DFT results

We ran ωB97M-V//ωB97X-D3(BJ) on the gas-phase abstraction TaH3Cp2 + H → TaH2Cp2 + H2 (remark: this method missed its lab check on activation energies; strong spin-orbit coupling is left out) and found that its activation enthalpy ΔH‡ at 298 K for the doublet pathway from isolated reactants is -1.0 kJ mol⁻¹.
When the gas-phase reaction LaCp3 + H2O → LaCp2(OH) + CpH is calculated with r²SCAN-D4//PBE0-D3(BJ) (remark: not checked against measurements; the saddle lies below the separated products; the barrier from the reactants' complex may be much higher), the Δ‡H (one step, 298 K, from separated reactants) is 12.1 kJ mol⁻¹.
When the gas-phase reaction Zn(iPr)2 → ZnH(iPr) + propene is calculated with r²SCAN-D4//PBE0-D3(BJ) (remark: not checked against measurements), the ΔH‡_298K for a single step is 167.1 kJ mol⁻¹.
When the gas-phase reaction HfCl4 + Si(NH2)(OSiH3)3 → Hf(NH2)Cl3 + SiCl(OSiH3)3 (second reactant: a molecular model of an amino group on oxide; surface modeled: silicon oxynitride) is calculated with PW6B95-D3(BJ)//ωB97X-D3(BJ) (remark: not checked against measurements; the saddle lies below the separated products; another of the model's groups binds in the highest saddle, which may lie too low), the 298 K activation enthalpy for the singlet channel measured from the separated-reactant asymptote is -12.0 kJ mol⁻¹.
When the gas-phase reaction Zn(NEt2)2 → Zn(NHEt)(NEt2) + C2H4 is calculated with r²SCAN-D4//PBE0-D3(BJ) (remark: not checked against measurements), the ΔH‡_298K for a single step is 254.0 kJ mol⁻¹.
We ran ωB97M-V//PBE0-D3(BJ) on the gas-phase reaction Si(nBu)(OMe)3 → SiH(OMe)3 + C4H8 (C4H8: 1-butene) (remark: not checked against measurements) and found that its ΔH‡_298K for a single step is 319.2 kJ mol⁻¹, its one-step free-energy barrier, ΔG‡, at T = 298 K and p = 1 bar is 327 kJ mol⁻¹, its one-step free-energy barrier, ΔG‡, at T = 500 K and p = 1 bar is 330 kJ mol⁻¹ and its one-step free-energy barrier, ΔG‡, at T = 700 K and p = 1 bar is 333 kJ mol⁻¹.
When the gas-phase addition Nb((CH3)3CN)(N(CH3)2)3 + SiH4 → NbH(SiH3NC(CH3)3)(N(CH3)2)3 is calculated with PBE0-D3(BJ)//ωB97X-D3(BJ) (remark: not checked against measurements), the 298 K activation enthalpy for the singlet channel measured from the separated-reactant asymptote is 46.6 kJ mol⁻¹.
We ran PBE0-D3(BJ) on the gas-phase reaction ZnH(iBu) → ZnH2 + Me2C=CH2 (remark: not checked against measurements) and found that its ΔH‡_298K for a single step is 164.3 kJ mol⁻¹ and its Δ‡S (one step, 298 K, 1 bar) is -8 J/(mol K).
We ran PBE0-D3(BJ) on the gas-phase reaction Ga(acac)3 + H2O → Ga(OH)(acac)2 + Hacac (acac: acetylacetonato) (remark: not checked against measurements; a lower saddle may have been missed; the barrier from the reactants' complex may be much higher) and found that its Δ‡H (one step, 298 K, from separated reactants) is 75.1 kJ mol⁻¹ and its ΔS_act at 298 K, 1 bar (one step, reactants at infinite separation) is -150 J/(mol K).
When the gas-phase reaction HfCpCl3 + Si(OCH3)(OSiH3)3 → Hf(CH3O)Cl3 + Si(OSiH3)3(cyclo[CHCHCHCHCH]) (second reactant: a molecular model of a methoxy group; surface modeled: silica) is calculated with r²SCAN-D4//ωB97X-D3(BJ) (remark: not checked against measurements; another of the model's groups binds in the highest saddle, which may lie too low), the 298 K activation enthalpy for the singlet channel measured from the separated-reactant asymptote is 149.1 kJ mol⁻¹.
When the gas-phase reaction SiMe3(nPr) → SiHMe3 + propene is calculated with PBE0-D3(BJ) (remark: not checked against measurements), the ΔH‡_298K for a single step is 350.0 kJ mol⁻¹ and the Δ‡S (one step, 298 K, 1 bar) is -2 J/(mol K).
We ran CCSD(T)//PBE0-D3(BJ) on the gas-phase reaction Si(CH3)3(OC(CH3)(CHC(CH3)(O))) → Si(CH3)3(OH) + CH3C(O)CHCCH2 (remark: the same calculation in ωB97M-V missed its lab check on main-group barriers) and found that its activation enthalpy ΔH‡ at 298 K, one step is 310.6 kJ mol⁻¹.
When the bimolecular gas-phase abstraction step Cl + AlH(CH3)2 → AlH(CH2)(CH3) + HCl is calculated with CCSD(T)//ωB97X-D3(BJ) (remark: the same calculation in ωB97M-V missed its lab check on activation energies; the saddle lies below the separated products), the activation enthalpy ΔH‡ at 298 K for the doublet pathway from isolated reactants is -34.5 kJ mol⁻¹.
When the gas-phase reaction PH2(OSiMe3) → PH + SiMe3(OH) is calculated with ωB97M-V//PBE0-D3(BJ) (remark: not checked against measurements; the products need a change of spin), the ΔH‡_298K for a single step is 270.3 kJ mol⁻¹, the one-step free-energy barrier, ΔG‡, at T = 298 K and p = 1 bar is 270 kJ mol⁻¹, the one-step free-energy barrier, ΔG‡, at T = 500 K and p = 1 bar is 269 kJ mol⁻¹ and the one-step free-energy barrier, ΔG‡, at T = 700 K and p = 1 bar is 268 kJ mol⁻¹.
We ran PBE0-D3(BJ) on the gas-phase reaction P(NiPr2)3 → PH(NiPr2)2 + iPrN=CMe2 (remark: not checked against measurements) and found that its ΔH‡_298K for a single step is 315.2 kJ mol⁻¹ and its Δ‡S (one step, 298 K, 1 bar) is 20 J/(mol K).
We ran PBE0-D3(BJ) on the gas-phase reaction PH3 + HF → PH2F + H2 (remark: not checked against measurements; the barrier from the reactants' complex may be much higher) and found that its Δ‡H (one step, 298 K, from separated reactants) is 249.8 kJ mol⁻¹ and its ΔS_act at 298 K, 1 bar (one step, reactants at infinite separation) is -112 J/(mol K).